First-principles data

| Crystal | System | Theory | Remark | Result |
|---|---|---|---|---|
| Mg diffusion along the Σ3(112)[1-10] symmetric tilt GB in bcc Mo | - | DFT-PBEsol | the same calculation in r2SCAN missed its lab check | relative energy of substitutional Mg, referenced to the most stable Mg state there 0.00 eV; energy of the Mg–vacancy complex on Mo sites above the most stable Mg configuration there 2.44 eV |
| layer of atomic oxygen on the (0001) surface of ruthenium | O at a coverage of 15.7 × 10¹⁸ atoms m⁻² | RPBE on rescaled rev-vdW-DF2 geometries | the same calculation in rev-vdW-DF2 missed its lab check on pure metals | reaction energy per O atom for H2O(g) → O* + H2(g), negative if exothermic 0.49 eV |